Sr2RuPt3Ge4 (P-4m2) / r²SCAN / PDOS(EF) of strontium 4d orbitals per eV per atom of Sr 0.39 / PDOS(EF) of ruthenium 4d orbitals per eV per atom of Ru 0.59 / PDOS(EF) of platinum 5d orbitals per eV per atom of Pt 0.23 / PDOS(EF) of germanium 4s orbitals per eV per atom of Ge 0.053 / PDOS(EF) of germanium 4p orbitals per eV per atom of Ge 0.35
C10H8N4 (P-1) / r2SCAN+rVV10 / energy separation between the two highest valence bands 0.07 eV
SnSi2Te6 (C2/c) / r2SCAN+rVV10 / electric field gradient Vzz at Sn -7.35 ×10²¹ V/m² / asymmetry parameter of the electric field gradient at Sn 0.18 / electric field gradient Vzz at Si 0.53 ×10²¹ V/m² / asymmetry parameter of the electric field gradient at Si 0.68
K3CuTe2 (R-3c) / r2SCAN+rVV10 / energy separation between the two highest valence bands 0.00 eV
CaNb4O6 (P4/mmm) / r²SCAN / wavelength at the reflectance minimum 460 nm / reflectance at the dip 30 %
diplatinum silicide (P-62m) / r²SCAN / Drude plasma frequency 3.95 eV / Fermi velocity vF (rms) 6.98 ×10⁵ m/s / bulk resistivity × electron mean free path 22.5 ×10⁻¹⁶ Ω m² / lowest plasma frequency ωp 3.62 eV / maximum plasma frequency 4.54 eV / product of resistivity and electron mean free path along the most favourable axis 16.7 ×10⁻¹⁶ Ω m²
K3Na3Nb8O15(PO4)5 (R32) / r²SCAN / volume magnetization μ0M 0.016 T
TlAgMn2Br6 (C2/c) / r2SCAN+U+rVV10 / absolute local spin moment on Mn including SOC 4.41 μB